First-principles data

substitutional gallium (Ga_Al) near the interface in an amorphous Al2O3-on-InGa3Zn2O8 stack, both layers amorphous, 4.8 Å into the amorphous Al2O3 from interface 2, at a site bonded to 5 O | hybrid DFT (HSE06) (remark: one site in one model; shallow levels aren't counted) | only stable charge state within the gap of amorphous InGa3Zn2O8: 0.00 e